First-principles data

At the PET-MAD-S 1.6 (machine-learned potential) level, Cd₂HgF₆ (100) in Immm, No. 71 (7.7 Å film) shows a surface energy of 0.6 J m-2.

At the DFT (PBEsol) level, CoFe (010) in Cmmm, No. 65 (4.0 Å film) shows a surface energy of 2.6 J m-2.

According to DFT (PBEsol), VMn (110) in Pm3̄m, No. 221 (8.0 Å film) (remark: doubtful: it includes the strain energy of another functional's geometry) has a surface energy of 3.5 J m-2.

According to DFT (PBEsol), BeZrB (112̄0) in P6̄m2, No. 187 (8.5 Å film) has a surface energy of 3.1 J m-2.

According to MACE-MPA-0 (machine-learned potential), FeB-type titanium monosilicide (100) in Pnma, No. 62 (6.5 Å film) has a surface energy of 2.2 J m-2.

According to DFT (PBE), MgAl₄ (101̄1) in R3̄m, No. 166 (10.1 Å film) has a surface energy of 0.8 J m-2.

According to vdW-DF-cx, the (112̄0) face of strontium disilicide (SrSi₂) in P3̄m1, No. 164 (7.9 Å film) (remark: doubtful: it includes the strain energy of another functional's geometry) has a surface energy of 0.9 J m-2.

According to PET-OMAD-S+D3(BJ) (machine-learned potential), the (0001) surface of Rh2O3 in R-3c (6.9 Å film) has a surface energy of 1.9 J m-2.

At the PET-MAD-S 1.6 (machine-learned potential) level, ThRh₂Si₂ (100) in I4/mmm, No. 139 (6.1 Å film) shows a surface energy of 2.0 J m-2.

At the DFT-LDA level, Pd₄Se (001) in P4̄2₁c, No. 114 (11.3 Å film) (remark: doubtful: it includes the strain energy of another functional's geometry) shows a surface energy of 1.6 J m-2.

According to PBE+D3(BJ), In₂GaAl₂As₅ (112̄0) in R3m, No. 160 (4.1 Å film) (remark: doubtful: it includes the strain energy of another functional's geometry) has a surface energy of 0.7 J m-2.

According to DFT (PBE), Y₂PtPdBi₂ (112̄0) in R3m, No. 160 (4.7 Å film) (remark: doubtful: it includes the strain energy of another functional's geometry) has a surface energy of 1.0 J m-2.

At the DFT-LDA level, the (100) surface of Tl2PbSnTe4 in C2/m (14.8 Å film) (remark: doubtful: it includes the strain energy of another functional's geometry) shows a surface energy of 0.4 J m-2.

At the DFT (PBE) level, the (010) surface of SnPbSi3CGe4 in Cm (7.8 Å film) shows a surface energy of 0.5 J m-2.

According to DFT (PBEsol), ThCo₂Si₂ (100) in I4/mmm, No. 139 (6.0 Å film) has a surface energy of 2.1 J m-2.

According to SevenNet-0 (machine-learned potential), ordered NiGe₀.₅Si₀.₅ (100) in Pmn2₁, No. 31 (10.1 Å film) has a surface energy of 1.3 J m-2.

According to DFT (PBE), the (001) surface of rock-salt ZrN in Fm-3m (6.9 Å film) has a surface energy of 1.4 J m-2.

According to DFT (PBEsol), ordered Si₀.₅Sn₀.₅ (112̄0) in P6₃/mmc, No. 194 (5.7 Å film) has a surface energy of 0.7 J m-2.

At the DFT (PBE) level, Ga₂NP (112̄0) in P3m1, No. 156 (7.1 Å film) shows a surface energy of 0.3 J m-2.

According to PET-OMat-S (machine-learned potential), TiTaC (112̄0) in R3m, No. 160 (6.2 Å film) has a surface energy of 3.0 J m-2.

According to DFT (PBEsol), the (110) face of manganese (Mn) in Fm3̄m, No. 225 (12.4 Å film) (remark: doubtful: it includes the strain energy of another functional's geometry) has a surface energy of 3.4 J m-2.

At the DFT (PBEsol) level, the (101) surface of Li2PdH4 in I4/mmm (11.0 Å film) (remark: doubtful: it includes the strain energy of another functional's geometry) shows a surface energy of 0.3 J m-2.

According to r²SCAN+D4, fcc aluminum (001) (10.0 Å film) has a surface energy of 1.2 J m-2. In experiments on Al (Fm-3m), the mean surface energy is 1.1 J/m² (300 K, approximate).

At the PET-OMAD-S (machine-learned potential) level, PtAuSn₂ (112̄0) in P3̄m1, No. 164 (8.6 Å film) shows a surface energy of 1.0 J m-2.